DFT results

According to r2SCAN-L, rock-salt LaSb (space group Fm-3m) has a density of states N(E) averaged over approximately E_F ± 0.2 eV of 0.078 states/eV per atom.
At the DFT-LDA level, trigonal PdAg2CuIn2 (space group P3m1) (at the lattice parameters of NiAg2CuIn2) shows a density of states N(E) averaged over approximately E_F ± 0.2 eV of 0.250 states/eV per atom.
At the optB86b-vdW level, WSnS2Se2 (space group P-3m1) shows a density of states N(E) averaged over approximately E_F ± 0.2 eV of 0.301 states/eV per atom.
According to DFT-LDA, orthorhombic LaWO4 (space group Cmmm) has a density of states N(E) averaged over approximately E_F ± 0.2 eV of 0.372 states/eV per atom.
According to DFT (r2SCAN), rhombohedral Ga4PBi3 (space group R3m) has a density of states N(E) averaged over approximately E_F ± 0.2 eV of 0.088 states/eV per atom.
According to hybrid DFT (HSE06), tetragonal InSnTe2 (space group P4/mmm) has a density of states N(E) averaged over approximately E_F ± 0.2 eV of 0.336 states/eV per atom and a mean magnitude of the group velocity on the Fermi surface of 7.322 10⁵ m/s.
According to OFR2, Ta5Nb4 (space group Fmmm) has a density of states N(E) averaged over approximately E_F ± 0.2 eV of 1.359 states/eV per atom.
According to DFT-LDA, TiCuAg3Al (space group Amm2) has a density of states N(E) averaged over approximately E_F ± 0.2 eV of 0.369 states/eV per atom.
At the r2SCAN-L level, orthorhombic TaRh2B4 (space group Immm) shows a density of states N(E) averaged over approximately E_F ± 0.2 eV of 0.226 states/eV per atom.
According to DFT (r2SCAN), cubic TiFe2Ga (space group Fm-3m) (biaxial ε_∥ = -0.75%, (001) plane) (remark: doubtful: the cells may differ in a second way, such as a distortion that only some of them made, so their differences needn't come from the stated change) has a density of states N(E) averaged over approximately E_F ± 0.2 eV of 0.788 states/eV per atom.
According to PBEsol+SOC, infinite-layer LaNiO2 (uniaxially strained by +1.6% along [001]) has a density of states N(E) averaged over approximately E_F ± 0.2 eV of 0.322 states/eV per atom, a maximum site-projected spin moment of 0.105 Bohr magnetons and a largest single-atom μ_orb (magnitude) of 0.020 Bohr magnetons.
According to r2SCAN+SOC, rhombohedral SrTiH4 (space group R-3m) (pressurized to 4 GPa) has a density of states N(E) averaged over approximately E_F ± 0.2 eV of 0.312 states/eV per atom.
At the r2SCAN+rVV10 level, hexagonal Sc3CoGa3Ge2 (space group P-62m) shows a density of states N(E) averaged over approximately E_F ± 0.2 eV of 0.278 states/eV per atom.
According to hybrid DFT (HSE06), orthorhombic MnFePtNi5 (space group Amm2) (uniaxially strained by +3% along [100]) has a density of states N(E) averaged over approximately E_F ± 0.2 eV of 0.144 states/eV per atom, a spin polarisation of the electronic states near the Fermi level of 24.41 % and a maximum site-projected spin moment of 3.940 Bohr magnetons.
At the DFT (PBEsol) level, rhombohedral Co5In2Ni (space group R3m) (biaxial ε_∥ = +2%, (10-10) plane) shows a density of states N(E) averaged over approximately E_F ± 0.2 eV of 1.087 states/eV per atom, a spin polarisation of the electronic states near the Fermi level of -63.77 %, a maximum site-projected spin moment of 1.862 Bohr magnetons, an elastic strain energy of 6.607 meV atom⁻¹ and a mean in-plane stress σ_∥ (positive = tensile) of 3.832 GPa.
At the DFT (r2SCAN) level, B2 AuY (space group Pm-3m) shows a density of states N(E) averaged over approximately E_F ± 0.2 eV of 0.525 states/eV per atom and a mean magnitude of the group velocity on the Fermi surface of 6.914 10⁵ m/s.
At the r2SCAN-L level, cubic ReCo2Ge (space group Fm-3m) (at the lattice parameters of MnCo2Ge) shows a density of states N(E) averaged over approximately E_F ± 0.2 eV of 1.478 states/eV per atom, a mean magnitude of the group velocity on the Fermi surface of 1.560 10⁵ m/s, a spin polarisation of the electronic states near the Fermi level of -56.31 % and a maximum site-projected spin moment of 1.301 Bohr magnetons.
At the DFT (PBEsol) level, rhombohedral Co3PtCu (space group R3m) shows a density of states N(E) averaged over approximately E_F ± 0.2 eV of 0.934 states/eV per atom, a spin polarisation of the electronic states near the Fermi level of -65.72 % and a maximum site-projected spin moment of 1.736 Bohr magnetons.
At the rMS-RPBEl level, monoclinic ZrW2MoSi4 (space group C2/m) shows a density of states N(E) averaged over approximately E_F ± 0.2 eV of 0.507 states/eV per atom.
According to DFT (r2SCAN), trigonal SrScNi2Ga2 (space group P-3m1) (at the lattice parameters of SrScPt2Ga2) (remark: doubtful: a control may not isolate what it is meant to, or may not be quite as described) has a density of states N(E) averaged over approximately E_F ± 0.2 eV of 0.582 states/eV per atom, a G_H of 31.55 GPa, a Hill-averaged Young's modulus of 78.60 GPa, a c11 of 124.2 GPa, a c12 of 38.85 GPa and a c13 of 17.15 GPa.
According to DFT (PBEsol), monoclinic VNiSi3 (space group P2/m) has a density of states N(E) averaged over approximately E_F ± 0.2 eV of 0.544 states/eV per atom, a spin polarisation of the electronic states near the Fermi level of 47.10 % and a maximum site-projected spin moment of 1.040 Bohr magnetons.
At the TASK level, 1T-NbTe2 (space group P-3m1) shows a density of states N(E) averaged over approximately E_F ± 0.2 eV of 0.583 states/eV per atom and a mean magnitude of the group velocity on the Fermi surface of 4.853 10⁵ m/s.
At the DFT-LDA level, cubic Rh7Sn (space group Fm-3m) shows a density of states N(E) averaged over approximately E_F ± 0.2 eV of 1.032 states/eV per atom.
At the SCAN level, tetragonal PdIn3Bi3 (space group I4mm) (remark: doubtful) shows a density of states N(E) averaged over approximately E_F ± 0.2 eV of 0.445 states/eV per atom.